Compound, Symmetry, Functional, Bulk modulus B [GPa]
chalcopyrite magnesium silicon arsenide, I-42d, PBEsol, 63
titanium germanide (TiGe), Fm-3m, PBEsol, 121
Al4 As2 P1 Sb1, Amm2, PET-MAD-S 1.6+D3(BJ) (machine-learned potential), 67
L12 CuPt3, Pm-3m, PET-OMat-S (machine-learned potential), 216